DFT results

[HSE06] wurtzite GaN [P63mc], V_Ga–Sc_Ga center, charge -2, spin 1/2, about C1 symmetry, nucleus: Sc with 4 N at 1.94 to 2.17 Å, part of the defect, 4.59 Å from the atom with the most spin (remark: transition-metal guests' couplings missed their lab check): A(⁴⁵Sc) principal value of smallest magnitude = 0.14 MHz, ⁴⁵Sc A-tensor principal component of intermediate magnitude = -0.26 MHz, largest-magnitude principal value of the ⁴⁵Sc hyperfine tensor = -0.88 MHz, core-polarization contribution to the ⁴⁵Sc isotropic hyperfine coupling constant = -0.06 MHz
[HSE06] monoclinic HfO2 [P21/c], C on O's site next to Sc on Hf's site, charge +2, spin 1/2, on the O site with 3 Hf at a mean 2.08 Å, about C1 symmetry, nucleus: Sc with 6 O at 2.04 to 2.24 Å and 1 C at 2.65 Å, part of the defect, 2.65 Å from the atom with the most spin (remark: transition-metal guests' couplings missed their lab check): A(⁴⁵Sc) principal value of smallest magnitude = -2.68 MHz, ⁴⁵Sc A-tensor principal component of intermediate magnitude = -3.18 MHz, largest-magnitude principal value of the ⁴⁵Sc hyperfine tensor = -4.89 MHz, core-polarization contribution to the ⁴⁵Sc isotropic hyperfine coupling constant = -0.32 MHz